{"formula": "CsAl2SbTe2", "sg": "P42/mmc", "xc": "HSE06+D3", "mean atomic volume [Å³/atom]": 32.5}
{"formula": "orthorhombic TaO(AsO₄)", "sg": "Pca2₁", "xc": "r²SCAN", "ρ_calc [g/cm³]": 5.29, "decomposition energy (negative if stable) [meV/atom]": -58, "atomisation energy per atom [eV per atom]": 5.80}
{"formula": "monoclinic Au-Zn compound Au₅Zn", "sg": "C2/m", "case": "(10-1) slab", "xc": "LDA", "surface energy γ [J/m^2]": 1.19}
{"formula": "rhombohedral CsRb₃MgBr₆ (cesium rubidium magnesium bromide)", "sg": "R-3c", "xc": "HSE", "calculated energy band gap [eV]": 5.18}
{"formula": "cubic Dy₆Ni₁₆Si₇ (dysprosium nickel silicide)", "sg": "Fm-3m", "case": "Hᵢ defect", "xc": "GGA-PBEsol", "remark": "4f moments left out", "H binding energy (one added atom) [eV]": 1.36, "lattice volume expansion due to a single hydrogen interstitial [Å³]": -0.4, "change in total magnetization of the cell upon insertion of one H atom [Bohr magnetons]": 0.00}
{"formula": "monoclinic Mg₃Si₄O₁₀(O₂)", "sg": "Cc", "case": "(010) slab", "xc": "r2SCAN+rVV10", "remark": "perhaps lowered by a distortion", "surface energy γ [J/m^2]": 1.38}
{"formula": "CaPd4Al", "sg": "I4/mmm", "case": "(101) surface", "xc": "r²SCAN", "remark": "perhaps lowered by a distortion", "surface energy γ [J/m^2]": 1.35}
{"formula": "cubic Sr₃Al₂Si₃O₁₂", "sg": "Ia-3d", "xc": "r²SCAN", "STH binding energy [eV]": 0.85, "position of the hole polaron level relative to the valence band edge [eV]": 2.31}
{"formula": "tetragonal MgAl₂SiN₄", "sg": "I-42m", "xc": "HSE", "calculated minimum direct band gap [eV]": 4.69}
{"formula": "3R-copper(I) aluminate", "case": "(01-12) slab", "xc": "r²SCAN", "surface energy γ [J/m^2]": 1.09}
{"formula": "MgInBO4", "sg": "Pnma", "case": "neutral O vacancy", "xc": "r²SCAN", "change in net magnetic moment per vacancy [Bohr magnetons]": 0.00}
{"formula": "monoclinic ordered Sn₀.₇₅Ge₀.₂₅Se", "sg": "Pm", "xc": "r2SCAN+rVV10", "calculated energy band gap [eV]": 0.86}
{"formula": "rhombohedral Ag₂AuF (silver gold fluoride)", "sg": "R3m", "xc": "r²SCAN", "ρ_calc [g/cm³]": 11.30, "electronic DOS g(E_F) [per eV per atom]": 0.163}
{"formula": "hexagonal Ir-In-Sn compound Ir₂In₂Sn", "sg": "P6₃/mmc", "xc": "r²SCAN", "mean atomic volume [Å³/atom]": 20.6}
{"formula": "trigonal Ba₃Y₂Hf₂Si₁₆N₂₈", "sg": "P3m1", "xc": "r²SCAN", "K_0 [GPa]": 199}
{"formula": "rhombohedral CaPbAlTaO₆", "sg": "R3", "xc": "HSE", "calculated minimum direct band gap [eV]": 4.74, "calculated SOC-corrected band gap [eV]": 4.18}
{"formula": "orthorhombic RbAg₂TaSe₄ (rubidium silver tantalum selenide)", "sg": "I222", "xc": "r2SCAN+rVV10", "mean atomic volume [Å³/atom]": 28.4}
{"formula": "rhombohedral TlNi₂GeO₃(AsO₄)", "sg": "R-3", "xc": "r2SCAN+U", "magnetic moment per atom [Bohr magnetons per atom]": 0.00}
{"formula": "rhombohedral Rh₂Te₃ (rhodium telluride)", "sg": "R-3c", "xc": "r²SCAN", "mean atomic volume [Å³/atom]": 23.2}
{"formula": "pyrochlore bismuth pyrotitanate", "case": "element: O, temperature: 1200, vacancies: 2", "xc": "PET-MAD corrected by r2SCAN+U, by classical dynamics", "remark": "an upper limit", "log₁₀ D*(O) (value or upper bound, 1200 K, 2% O vacancies, MD with a DFT-corrected MLIP) [cm²/s]": -8.55, "logarithm of the oxygen ion conductivity (or its upper limit) at 1200 K with 2% vacancies on the oxygen sublattice [log₁₀ of S/cm]": -2.72}
{"formula": "rhombohedral Th₂GeAs", "sg": "R-3m", "xc": "r²SCAN", "K_0 [GPa]": 98}
{"formula": "monoclinic CmAs₂₃Te₁₂Se₂₄", "sg": "Cm", "xc": "HSE", "calculated energy band gap [eV]": 1.15}
{"formula": "monoclinic Cu₂₉Be₃Ge₄ (copper beryllium germanide)", "sg": "Cm", "xc": "r²SCAN", "K_0 [GPa]": 153}
{"formula": "Hf3Au2N2", "sg": "R-3m", "case": "(0001) surface", "xc": "r²SCAN", "surface energy γ [J/m^2]": 1.08}